Simulation summary

We ran DFT (r2SCAN) on In2Ti6N7 (P63/mmc) and found that its energy of formation is -1.55 eV per atom.
When ThPt₁₂ (Immm) is calculated with DFT (r2SCAN), the bulk modulus is 158 GPa.
When Heusler Co₂MnGe is calculated with DFT (r2SCAN), the largest atomic moment is 3.17 μB, the magnetisation is 1.27 T, the size of the spin polarisation at Fermi level is 81 % and the lead of parallel spins over the best other order is 149 meV per magnetic atom. In experiments on it, the ordered moment is 3.61 μB (for Mn, spin moment, neutron scattering) and the saturation magnetisation is 1.307 T (bulk).
We ran derived from HSE06, and from the study of self-trapping (r2SCAN, with the carrier's self-interaction removed), with any spin-orbit correction on K8Zn4Ge4O15(O2) (P21) and found that its calculated band gap, with any spin-orbit shift, less the depth of the self-trapped hole's level is 1.65 eV.
We ran DFT (r2SCAN) on TaMnGa₄Al₂ (P4/nmm) and found that its volume is 16.6 Å³ per atom.
When Al₃Si₂AsS₂ (P3m1) is calculated with hybrid DFT (HSE06), the energy of formation is -0.61 eV per atom.
When GaOF (Pmmn) is calculated with optB86b-vdW, the net moment is 0.00 μB per atom.
When CsLaO₂ (P6₃/mmc) is calculated with r2SCAN+rVV10, the net moment is 0.00 μB per atom.
We ran hybrid DFT (HSE06) on PbAs₂O₆ (P6₃/mcm) and found that its least vertical distance from the electrons' band to the next, near its edge, in HSE06, up to 5 eV is 1.18 eV.
When Ce3(PO4)4 (P3221) is calculated with DFT (r2SCAN), the net moment is 0.00 μB per atom.
We ran DFT (r2SCAN) on Cu₂BeSiTe₃Se (P1) and found that its shear modulus is 34 GPa and its Young's modulus is 86 GPa.
When Ti4WC5 (P63/mmc) is calculated with DFT (r2SCAN), the calculated band gap is 0.00 eV.
When a neutral vacant Sc site (Va(Sc)) in Sc₁₈Co₈Ga₄GeSi (P4/mmm) (Sc-rich) is calculated with DFT (r2SCAN), the defect formation energy is 0.36 eV.
When KSnP (P63mc) is calculated with r2SCAN+rVV10, the density is 3.60 g/cm³, the energy above competing phases is -44 meV/atom and the cohesive energy is 3.10 eV/atom.
We ran DFT (r2SCAN) on Cu2CdO4 (I41/a) and found that its net moment is 0.00 μB per atom.
We ran hybrid DFT (HSE06) on Sr₃Ca₃CuNi₄O₁₅ (P1) and found that its calculated band gap is 2.24 eV.